At the r²SCAN+rVV10 level, CuAsO4 (C2/m) shows a monolayer electron affinity of 7.39 eV, a layer thickness d (between outermost atomic centres) of 2.27 Å, a bulk layer spacing d of 4.65 Å and a minimum interatomic separation between neighbouring layers of 2.91 Å.

At the r²SCAN+rVV10 level, HfSe$_{3}$ (P2$_{1}$/m) shows a monolayer electron affinity of 4.86 eV, a layer thickness d (between outermost atomic centres) of 6.16 Å, a bulk layer spacing d of 9.38 Å and a minimum interatomic separation between neighbouring layers of 3.88 Å.

At the r²SCAN+rVV10 level, SrSb$_{2}$F$_{12}$ (C2) shows a monolayer electron affinity of 5.19 eV, a layer thickness d (between outermost atomic centres) of 7.20 Å, a bulk layer spacing d of 9.53 Å and a minimum interatomic separation between neighbouring layers of 2.79 Å.

According to r²SCAN+rVV10, MoTe$_{2}$ (P$\bar{6}$m2) has a monolayer electron affinity of 3.89 eV, a layer thickness d (between outermost atomic centres) of 3.59 Å, a strain ε of the layer when freed from the bulk of 0.0 %, a bulk layer spacing d of 7.83 Å and a minimum interatomic separation between neighbouring layers of 4.24 Å.

According to r²SCAN+rVV10, W$_{2}$ZrO$_{8}$ (P$\bar{3}$m1) has a monolayer electron affinity of 5.19 eV, a layer thickness d (between outermost atomic centres) of 6.94 Å, a strain ε of the layer when freed from the bulk of -0.7 %, a bulk layer spacing d of 5.42 Å and a minimum interatomic separation between neighbouring layers of 3.09 Å.

At the r²SCAN+rVV10 level, K2Ti(OH)6 (R-3) shows a monolayer electron affinity of 1.49 eV, a layer thickness d (between outermost atomic centres) of 3.71 Å, a strain ε of the layer when freed from the bulk of -1.2 %, a bulk layer spacing d of 4.70 Å and a minimum interatomic separation between neighbouring layers of 1.98 Å.

At the r²SCAN+rVV10 level, Sn$_{2}$TeBr$_{2}$ (R$\bar{3}$m) shows a monolayer electron affinity of 4.38 eV, a layer thickness d (between outermost atomic centres) of 7.05 Å, a strain ε of the layer when freed from the bulk of -0.3 %, a bulk layer spacing d of 9.91 Å and a minimum interatomic separation between neighbouring layers of 3.85 Å.

At the r²SCAN+rVV10 level, AcTlI (P$\bar{3}$m1) shows a monolayer electron affinity of 3.37 eV, a layer thickness d (between outermost atomic centres) of 8.62 Å, a strain ε of the layer when freed from the bulk of 0.0 %, a bulk layer spacing d of 11.82 Å and a minimum interatomic separation between neighbouring layers of 4.26 Å.

According to r²SCAN+U+rVV10, NiTl$_{2}$I$_{4}$Br$_{2}$ (C2/m) has a monolayer electron affinity of 5.47 eV, a layer thickness d (between outermost atomic centres) of 3.95 Å, a bulk layer spacing d of 6.86 Å and a minimum interatomic separation between neighbouring layers of 3.77 Å.

At the r²SCAN+U+rVV10 level, Mo$_{2}$TlO$_{2}$Cl$_{7}$ (Pmmn) shows a monolayer electron affinity of 4.92 eV, a layer thickness d (between outermost atomic centres) of 8.76 Å, a bulk layer spacing d of 8.81 Å and a minimum interatomic separation between neighbouring layers of 3.07 Å.

At the r²SCAN+rVV10 level, YBr$_{2}$Cl (C2/m) shows a monolayer electron affinity of 3.30 eV, a layer thickness d (between outermost atomic centres) of 3.21 Å, a bulk layer spacing d of 6.30 Å and a minimum interatomic separation between neighbouring layers of 3.87 Å.

At the r²SCAN+rVV10 level, PbI2 (P63mc) shows a monolayer electron affinity of 3.67 eV, a layer thickness d (between outermost atomic centres) of 3.77 Å, a strain ε of the layer when freed from the bulk of 0.0 %, a bulk layer spacing d of 7.06 Å and a minimum interatomic separation between neighbouring layers of 4.21 Å.

At the r²SCAN+rVV10 level, NaH$_{2}$SeI (Pmma) shows a monolayer electron affinity of 1.63 eV, a layer thickness d (between outermost atomic centres) of 6.65 Å, a bulk layer spacing d of 6.82 Å and a minimum interatomic separation between neighbouring layers of 2.79 Å.

According to r²SCAN+rVV10, PdCaCl$_{6}$ (P$\bar{3}$1c) has a monolayer electron affinity of 6.17 eV, a layer thickness d (between outermost atomic centres) of 2.76 Å, a strain ε of the layer when freed from the bulk of 0.0 %, a bulk layer spacing d of 5.68 Å and a minimum interatomic separation between neighbouring layers of 3.48 Å.

At the r²SCAN+rVV10 level, AuO (C2/m) shows a monolayer electron affinity of 5.04 eV, a layer thickness d (between outermost atomic centres) of 1.47 Å, a bulk layer spacing d of 3.13 Å and a minimum interatomic separation between neighbouring layers of 3.02 Å.

According to r²SCAN+rVV10, CaCl$_{2}$·2H$_{2}$O (Pbcn) has a monolayer electron affinity of 1.72 eV, a layer thickness d (between outermost atomic centres) of 3.39 Å, a bulk layer spacing d of 5.91 Å and a minimum interatomic separation between neighbouring layers of 2.22 Å.